According to r2SCAN+rVV10, MgCdSe2 [P-4m2, tetragonal] (300 K) has a cubic anharmonic force as a percentage of the harmonic force at classical thermal displacements of 22, a 4ph percentage of the scattering rate of heat-carrying modes of 21 and a Wigner coherence term as a percentage of total κ_L of 1.